DFT results

tetragonal silver tantalate, (101) face, 4.8 Å thick film / DFT-HSE06 / avg. NN distance rNN: 1.952 Å / height difference between the highest and lowest nuclei in the film: 5.063 Å / minimum interatomic distance: 1.791 Å
Fe3Ni4 in No. 71, (001) face, 8.7 Å thick film / DFT-PBEsol / workfunction: 4.66 eV
RbCrC2O6 in No. 148, Si atom occupying a C lattice site, 1/8 substitution / DFT-HSE06 / energy of substitution: -2.13 eV
V2IrC in No. 160 / DFT-r2SCAN / theoretical band gap Eg: 0.00 eV
Pd2AuSnSb in No. 156, Pb atom occupying a Sn lattice site, 1/6 substitution / mBEEF / density of states within about 0.4 eV of the Fermi energy: 0.381 states/eV per atom
rhodium(III) sulfide in No. 60, P atom occupying a S lattice site (site 1 of 2), 1/24 substitution / DFT-HSE06 (remark: doubtful: it includes the strain energy of another functional's geometry) / energy of substitution: 0.83 eV
CoPd in No. 156, Li atom occupying a Pd lattice site (site 3 of 6), dopant: Li, 5.56% / DFT-HSE06 (remark: doubtful: the cell isn't fully relaxed) / density of states within about 0.4 eV of the Fermi energy: 0.346 states/eV per atom / electron spin polarization in an energy window around EF: -27.92 % / net spin magnetic moment per cell: 41.19 μB / largest on-site spin moment: 2.347 μB
FePt2Ni, (100) slab, thickness ≈ 9 Å, Mn substituted for the outermost Fe / DFT-r2SCAN / density of states within about 0.2 eV of the Fermi energy: 0.743 states/eV per atom / electron spin polarization in an energy window around EF: -40.78 % / largest on-site spin moment: 4.277 μB
rock-salt TaC in Fm-3m, Pt substituting for Ta, 1 in 16 / DFT-HSE06 / density of states within about 0.4 eV of the Fermi energy: 0.275 states/eV per atom
TaPt9Ga2 in No. 123, Cd atom occupying a Ga lattice site, 1/8 substitution / SG4 / density of states within about 0.4 eV of the Fermi energy: 0.446 states/eV per atom
Sc2Zr2Fe2SiGe3 in No. 8 / DFT-r2SCAN / formation energy: -0.68 eV per atom
Zr2Ti2VC5 in No. 166, neutral vanadium-site vacancy, supercell size: 40 atoms / DFT-r2SCAN / average outward displacement of the defect's nearest neighbors: 0.076 Å / maximum host-atom displacement: 0.091 Å
PtAu7 in Fm-3m, neutral Pt vacancy, 32-atom cell, Au-rich / PET-OMAD-S (machine-learned potential) / E_f: 0.91 eV
skippenite (Bi2Se2Te) in No. 166, Re atom occupying a Bi lattice site, 1/14 substitution / OFR2 / net spin magnetic moment per cell: 2.002 μB / largest on-site spin moment: 1.430 μB
BeIn2GeN4 in No. 121 / EV93 / effective mass of electrons: 0.16 m_0
Mn2Fe5Co in P3m1, Zn substituting for Mn (next to 6 Fe and 6 Mn), 25% Zn / DFT-r2SCAN / lattice parameter a: 2.601 Å / unit-cell edge length c: 17.15 Å / volume change per atom: 25.76 %
strontium orthogermanate in No. 14, H atom occupying an O lattice site (site 3 of 4), 1/16 substitution / DFT-PBEsol / energy of substitution: 4.75 eV
Fe2Co3Al in P2/m / OFR2 / magnetization M: 1.64 μ_B/atom
CoZnSb in F-43m / LAK / density of states within about 0.4 eV of the Fermi energy: 0.723 states/eV per atom
Zr5CoSb3 in P63/mcm, Ir substituting for Co, 1 in 4 / DFT (LDA) (remark: doubtful: it includes the strain energy of another functional's geometry) / energy of substitution: -0.49 eV
TiRuO4 in No. 14, (001) face, 4.9 Å thick film / DFT (LDA) / workfunction: 6.08 eV
YRh2B2C in No. 139, (100) face, 5.6 Å thick film / DFT-HSE06 / theoretical band gap Eg: 0.00 eV
Bi2O2BrI in No. 99, two-dimensional crystal, 1-layer slab / rVV10 / effective mass of electrons: 0.21 m_0
NaLiTe in No. 189, Bi atom occupying a Te lattice site (next to 6 Li and 3 Na), dopant: Bi, 16.7% / DFT-r2SCAN / lattice parameter a: 7.455 Å / unit-cell edge length c: 4.639 Å / ⟨d⟩ from the doped site to its 9 NNs: 3.091 Å / volume change per atom: 0.901 %